Simulation summary

Within r2SCAN+rVV10, the band of the O-H stretch of weakly hydrogen-bonded OH bonded to Si (one mode per cell) at the reacting site after the step O-H* + Hf(OiPr)4 → O-Hf(OiPr)3* + iPrOH on hydroxylated α-cristobalite SiO2(101) (single silanols, 4.9 OH/nm²) (1.6 nm² cell) (remark: such values missed their lab check in r2SCAN+rVV10; the product may have lower forms) is found to have a harm. freq. of 3744 cm^-1 and a harmonic frequency ω of the deuterated analog (D for H) of 2727 cm^-1. Within rev-vdW-DF2, the band of the Al-C stretch of CH3 bonded to Al and Mo (mixed with the Mo-C stretch of CH3 bonded to Al and Mo; one mode per cell) at the reacting site after the step AlHMe2 → AlMe2* + H* on clean Mo(110) surface (1.1 nm² cell) (remark: such values missed their lab check in r2SCAN+rVV10; the product may have lower forms) is found to have a harm. freq. of 449 cm^-1. The band of the antisymmetric C-H stretch of CH3 bonded to Pt (6 modes per cell) at the reacting site after the step Pt(MeCp)Me3 → C9H15Pt* + H* (Pt(MeCp)Me3 dissociates at a C-H bond of the ring's methyl) on Ru(0001)-(2×2)-O (hcp hollow, 1/4 ML) (1.0 nm² cell) was studied in rev-vdW-DF2 (remark: such values missed their lab check in r2SCAN+rVV10; the product may have lower forms), where its intensity-weighted average harmonic wavenumber equals 3025 cm^-1. Within PBEsol, the band of the bend of OH bonded to two Al (mixed with the symmetric N-C stretch of CH3 bonded to N; rock of CH3 bonded to N; the higher in wavenumber of 2 such; one mode per cell) at the reacting site before the step O-H* + O-SiMe2(NMe2)* → (O)2SiMe2* + HNMe2 (earlier: SiMe2(NMe2)2 binds at O-H and loses NMe2 as HNMe2) on hydroxylated α-Al2O3(0001), with 15.3 bridging OH per nm² (1.4 nm² cell) (remark: such values missed their lab check in r2SCAN+rVV10) is found to have a harm. freq. of 1024 cm^-1.